Computed values

* monoclinic Sc$_3$Al$_2$InN$_6$ (space group C2/m, monoclinic), +1.5% (001) biaxial strain: SevenNet-0 (machine-learned potential) strain-induced change in total energy 5.917 meV per atom, ⟨σ$_∥$⟩ (tension positive) 5.607 GPa
* tetragonal KNaH$_2$ (space group P4/mmm, tetragonal), shear strain of +1.5% between the [110] and [001] directions: PET-OMat-S (machine-learned potential) strain-induced change in total energy 0.192 meV per atom, shearing stress 0.209 GPa